Calculated properties

| crystal | space group | functional | volume [Å³ per atom] |
|---|---|---|---|
| Al2AsSb | P-4m2 | revPBE | 27 |